DFT results

Calculations on an In atom (neighbours O at 2.14, 2.15, 2.21, 2.24, 2.28 and 2.31 Å; nearest metal Zn at 3.14 Å; 2.59 Å from the defect) at interstitial H (charge +1; as a hydroxyl; nearest metals Zn at 2.5 Å, In at 2.6 Å, In at 2.6 Å, Zn at 2.6 Å and Zn at 2.9 Å) in a-In-Zn-O (cation ratio In:Zn = 1:1) with LAK on r2SCAN geometries (remark: such values missed their lab check, which had only other elements; a learned potential made the glass; includes a lasting rearrangement of the glass; the sign means little, as η is near 1) yield a quadrupole coupling C_Q of ¹¹⁵In of 172 MHz and a field-gradient asymmetry η of 0.92.